First-principles data

r2SCAN with a full core hole gives an O atom (neighbours Ga at 1.83 Å (which has 5 O), In at 2.11 Å (5 O), In at 2.20 Å (6 O)) in a-InGaZnO₄ cooled at a rate of 3 × 10¹² K/s (sample 1, generated by quenching, no defect introduced, smeared by 1 eV, energy axis anchored to the peak position measured for ZnO) (remark: not checked against measurements; a learned potential made the glass) an O K-edge absorption cross section at the 1st of 2 peaks of 0.90 Mb and an absolute height of the 2nd of 2 peaks in the oxygen K-edge absorption spectrum of 1.09 Mb.

HSE06 predicts that Cu on Si's site in α-quartz SiO2 (P3221) (charge 0, spin 3/2, about C2 symmetry, nucleus: Si with 4 O at 1.61 Å, 5.84 Å from the atom with the most spin, mean of 2 alike) (remark: the isotropic part lacks core polarization) has a ²⁹Si a_iso of -0.48 MHz and an A_dip(²⁹Si) (A∥ = A_iso + 2A_dip) of -0.16 MHz.

transition-state theory on HSE06-D3(BJ)//r2SCAN+rVV10 gives the reaction C4H10O3P* + H2O → BuPO3H2 + OH* at a full inhibitor layer of butylphosphonic acid (bound by BuPO3H2 + OH* → PC4H10O3* + H2O; 3.3 per nm²) on amorphous HfO₂ surface bearing 6.7 OH groups per nm² (at a gas pressure of 10 Pa, in a 1.19 nm² simulation cell) (remark: r2SCAN+rVV10 missed its lab check on layers' densities and losses; one patch of a glass that a learned potential made) a kB T² d ln k_des/dT for the gaseous product at 250 °C of 2.26 eV and a log10 of the desorption rate constant of the gaseous product in s⁻¹ at 250 °C of -0.4.